Calculated properties

With TPSSh, we obtain for BaPb₄S₅ (Immm) a calculated band gap of 1.6 eV.
Calculations on the neutral v_In defect in Ir₇In (Fm-3m) (32-atom simulation cell, In-rich chemical potentials) with HSE (remark: doubtful: it includes the strain energy of another functional's geometry) yield a ΔE_f of 2.1 eV.
Calculations on the Zr_Hf defect in HfPd₆Al (P4/mmm) (1 in every 4 substituted) with GGA-PBEsol yield an average DOS within approximately ±0.4 eV of the Fermi level of 0.464 states/eV per atom.
Calculations on a 2D slab of NbMo₂S₂Se₄ (Cm) (layer count 2) with r²SCAN yield a work function Φ of 5.7 eV.